Simulation summary

bare monoclinic HfO2(001), ordered monolayer of the carboxylic acid C13H26O2 (R-COOH → RCOO* + H*, R = dodecyl, H* on a surface anion), 3.79 molecules per nm², 1 per cell by optB88-vdW on rev-vdW-DF2 geometries (remark: this kind of calculation missed its lab check; such changes were mostly too negative; includes a rearrangement of the surface) → ΔWF upon coating (vacuum-level offset, band bending not included) -1.82 eV